First-principles data

crystal	symmetry	method	mean atomic volume [Å^3/atom]
ordered InP0.4As0.6	C2	GFN1-xTB (tight binding)	27
VWTi2O8	Cm	GGA-PBEsol	12